{"formula": "monoclinic Mg4Te3S", "sg": "Cm, monoclinic", "xc": "DD-r2SCANH", "calculated smallest direct gap [eV]": 3.482}
{"formula": "orthorhombic InYO3", "sg": "Pna2_1, orthorhombic", "xc": "MACE-MPA-0 (machine-learned potential)", "shear modulus (Hill average) [GPa]": 56.16, "Young's modulus (Hill average) [GPa]": 148.4, "Poisson's ratio (Hill average)": 0.321, "longitudinal speed of sound in a polycrystal [km/s]": 5.873, "transverse speed of sound in a polycrystal [km/s]": 3.013, "elastic Debye temperature [K]": 421.8}